DFT results

[DFT-r2SCAN] Sn5SeTe4 (R-3m), on the lattice of Pb5SeTe4: mean nearest-neighbor separation = 3.217 Å, average of the 6 shortest interatomic distances from the Sn site = 3.232 Å
[PET-OMat-S (machine-learned potential)] Ta2V3Ni (R-3m) (remark: without LO-TO splitting): highest phonon wavenumber at q = 0 (without LO–TO splitting) = 356 cm^-1
[DFT-PBEsol] Ta4Nb3 (P6/mmm), (0001) in-plane biaxial strain of -2.4%: V/N = 17.5 Å³ per atom
[PBEsol on HSE06 bands+SOC] WTe2 (R3m): isotropically averaged electron mobility μ_e at 300 K = 202.4 cm² V⁻¹ s⁻¹, μ_e,ab (300 K) = 215.0 cm² V⁻¹ s⁻¹, μ_e along c at 300 K = 177.2 cm² V⁻¹ s⁻¹, mean electron mobility in the plane of strain at 300 K = 215.0 cm² V⁻¹ s⁻¹, electron drift mobility at 300 K, perpendicular to the strain plane = 177.1 cm² V⁻¹ s⁻¹, μ_h (300 K, directional average) = 525.7 cm² V⁻¹ s⁻¹